TaK2Br6 (space group P2_1/c, monoclinic); r²SCAN+rVV10; size of the spin moment per tantalum atom with spin-orbit interaction included 0.59 Bohr magnetons; total spin moment (SOC included) 0.97 μB per formula unit
AlPt2La2 (space group C2/c, monoclinic); DFT-r2SCAN; mean net atomic charge of La from Bader analysis 1.40 e; mean net atomic charge of Pt from Bader analysis -1.86 e; mean net atomic charge of Al from Bader analysis 0.91 e
Cu3GeO4 (space group Cm, monoclinic); DFT-HSE06; max abs(m) in Cu atomic spheres 0.53 Bohr magnetons
GaPt7Ca2Si3 (space group I-4m2, tetragonal); DFT-r2SCAN; L* value 81; CIE a* 0.00; CIE 1976 b* coordinate 4; colour coordinate C* (CIELAB) 4
CaMgAg4Al2 (space group R-3m); DFT-r2SCAN; Ca-3d N(EF) per eV per Ca atom 0.48; Ag-4d N(EF) per eV per Ag atom 0.050; Al-3p N(EF) per eV per Al atom 0.59
NbLiTe3O12 (space group P2, monoclinic); DFT-r2SCAN; effective hole mass parallel to b 2.2 m_e; effective mass of holes at an angle of 4° to [10−1] 3.1 m_e; effective mass of holes at an angle of 8° to [101] 5.7 m_e
CuTl2NaTe2 (space group Ibam, orthorhombic); r²SCAN+rVV10; energy above the convex hull 72 meV/atom; cohesive energy (E_coh) 2.89 eV per atom; volumetric mass density 7.23 g/cc; formation energy per atom including spin-orbit coupling -0.358 eV per atom
CsHf2As3O12 (space group R-3c, rhombohedral); DFT-r2SCAN; mean Cs Bader volume 35.8 Å^3; mean Hf Bader volume 10.0 Å^3; mean As Bader volume 7.5 Å^3; mean O Bader volume 17.1 Å^3
AlCoMg14O16 (space group Pmmm, orthorhombic); r²SCAN+U; B0 169 GPa
MnBaSbF (space group P4/nmm, tetragonal); r²SCAN+rVV10; B0 48 GPa
BiSnMg2 (space group P1, triclinic); r²SCAN+rVV10; volume per atom 28.5 Å³ per atom
Ga4O9B2 (space group C2/m, monoclinic); DFT-r2SCAN; computed minimum vertical gap between the valence and conduction bands 4.12 eV; vs expt.: band gap = 4.46 eV (powder, sol-gel synthesis)
C8H10K4O13 (space group C2, monoclinic); r²SCAN+rVV10; bulk/shear modulus ratio 2.83; compressional wave velocity 4.52 km s⁻¹; S-wave velocity VS 2.21 km s⁻¹; average speed of sound 2.49 km s⁻¹; Debye temperature (ΘD) 335 K; minimum lattice thermal conductivity 1.0 W/(m·K)
SrBa8Sb6 (space group R-3, rhombohedral); r²SCAN+rVV10; mean net atomic charge of Ba from Bader analysis 1.25 e; mean net atomic charge of Sr from Bader analysis 1.41 e; mean net atomic charge of Sb from Bader analysis -1.91 e
Cu2Ga2TeSe3 (space group C2); GW (G₀W₀@r²SCAN); QP renormalization factor Z_VBM 0.70; Z factor at the conduction band edge 0.76
Co2TiSc (space group P4/mmm, tetragonal); DFT-r2SCAN; magnetic moment on the scandium atom -0.27 Bohr magnetons; magnetic moment on the titanium atom -0.52 Bohr magnetons; magnetic moment on the cobalt atom 1.30 Bohr magnetons